## LuAlSi (Cmcm)
r2SCAN + spin-orbit coupling results
remark: not checked against measurements
squared Drude plasma energy (along a): 29.0 eV²
squared Drude plasma energy (along b): 11.4 eV²
squared Drude plasma energy (along c): 20.4 eV²